r2SCAN+SOC predicts that a neutral vacant Au site (Va_Au) in rhombohedral Ag1 Au1 La1 Pd1 [R3m, No. 160] (supercell of 32 atoms) has a density of electronic states g(E) within roughly 0.4 eV on either side of the Fermi level of 0.408 states/eV per atom. DFT-PBEsol gives a (100)-oriented surface of monoclinic Mo2 Sb3 [C2/m, No. 12] (slab thickness = 17.8 Å) a surface energy γ of 0.71 J m⁻². hybrid DFT (HSE06) gives a S-on-O substitution (S_O) in rutile-type WO₂ (doped with 6.25% sulfur) (remark: doubtful: the cells may differ in a second way, such as a distortion that only some of them made, so their differences needn't come from the stated change) a density of electronic states g(E) within roughly 0.4 eV on either side of the Fermi level of 0.186 states/eV per atom. hybrid DFT (HSE06) predicts that an Al-on-Hg substitution (Al_Hg) in monoclinic Cu1 F5 Hg1 [C2/m, No. 12] (substituted fraction x = 1/4) has a theoretical occupied-unoccupied gap of 1.973 eV, a net μ_spin per cell of 1 μ_B and a max. atomic spin moment m_s of 1.299 μ_B. DFT-PBEsol gives Re substituting for Ta in rock-salt TaC [Fm-3m] (1 in 16) (remark: doubtful) a substitutional energy of 2.77 eV. DFT (LDA) predicts that the (110) surface of K2NaZnF6 [Fm-3m] (8.8 Å film) has a density of electronic states g(E) within roughly 0.2 eV on either side of the Fermi level of 0.693 states/eV per atom. DFT (r2SCAN) gives a neutral vacant Mn site (Va_Mn) in tetragonal Al8 Mn4 Sc1 [I4/mmm, No. 139] (supercell of 26 atoms) an average outward breathing displacement of the defect's nearest neighbours of 0.009 Å and a largest displacement of a host atom of 0.108 Å. DFT-PBEsol predicts that monoclinic As5 Bi3 Se12 [Pm, No. 6] has a hole eff. mass (directional harmonic avg.) of 0.387 mₑ.